According to rev-vdW-DF2, the reaction Ir(C2H4)* → Ir* + C2H4* on Ir(100) (remark: an earlier saddle may be higher) has an Ir-C separation at the saddle point for the dissociating bond of 3.28 Å, a modulus of the imaginary harmonic frequency of the transition structure on a rigid slab of 107 cm^-1, a net Bader charge of the adsorbate at the transition state of -0.17 e and a ΔE_ZPE‡ for the forward reaction of -0.03 eV.